Simulation summary

A surface Ti atom (bonded to 5 N, and to N of the adsorbate; 0.1 Å below the adsorbate-free surface's top heavy atom) beside intact adsorbed NH3 on bare TiN(100) (coverage 0.86 per nm²) was studied in r²SCAN on r²SCAN+rVV10 geometries, where its ground-state QTAIM charge of Ti equals 1.87 e and its QTAIM charge of Ti in the presence of the core hole, including the hole's charge equals 1.49 e.